Formula; Symmetry; System; Functional; Remark; Result
Ru2Sc3Zn; No. 123; -; GGA-PBEsol; without LO-TO splitting; ω_max(Γ) 311 1/cm
PtCuZn; I4mm; -; GGA-PBEsol; -; B0 183 GPa
W; Pm-3n; -; GGA-PBEsol; -; average DOS within approximately ±0.4 eV of the Fermi level 0.441 states/eV per atom
ScNbC2; R-3m; -; DFT-LDA; -; average volume per atom 11.3 A^3/atom
AlAs4Ga2In; No. 25; +2.4% biaxial strain in (100), no Poisson relaxation; GGA-PBEsol; -; frequency of the lowest Γ-point optical mode (negative values denote imaginary frequencies) 54.12 1/cm
Ba6InGaO10; I-42m; -1.5% biaxial strain in the (001) plane; r²SCAN; -; average volume per atom 17.4 A^3/atom
Br6RbSnY; No. 149; at the lattice parameters of RbScSnBr6; GGA-PBEsol; -; computed band gap 3.41 eV
Ag2CdPbS2Se2; Fmm2; -; DFT-LDA; -; average volume per atom 25.4 A^3/atom
Ni3Ta4; No. 191; -; PET-OMat-S (machine-learned potential); -; "G_Hill 91.73 GPa; aggregate Young's modulus Y (VRH) 238.5 GPa; C11 337.5 GPa; C12 148.2 GPa; C13 112.2 GPa; C33 366.4 GPa"
In2NiPd3; No. 164; at the lattice parameters of NiCu3In2; PET-OMat-S (machine-learned potential); without LO-TO splitting; ω_max(Γ) 233 1/cm
CGeSiSn; No. 156; -; GGA-PBEsol; -; frequency of the lowest Γ-point optical mode (negative values denote imaginary frequencies) 74.79 1/cm
CrGe; No. 198; biaxially strained by +0.5% in the (001) plane; HISS; -; computed band gap 0.00 eV
thortveitite (O7Sc2Si2); -; biaxially strained by +1.2% in the (001) plane; SevenNet-l3i5 (machine-learned potential); -; "strain energy 2.371 meV/atom; average of the two in-plane principal stresses (tension taken as positive) 2.650 GPa"
PtV5; No. 65; at the lattice parameters of Ta5Pt; GGA-PBEsol; -; "average DOS within approximately ±0.2 eV of the Fermi level 1.399 states/eV per atom; spin polarization around the Fermi energy 12.92 %; maximum spin magnetic moment on a single atom 0.785 μ_B"
Br4Rb2Se; No. 139; -; DD-RSH-CAM; -; computed band gap 4.35 eV
Al3Hf2Ir; No. 166; -; MACE-MPA-0 (machine-learned potential); -; enthalpy of formation -0.70 eV atom⁻¹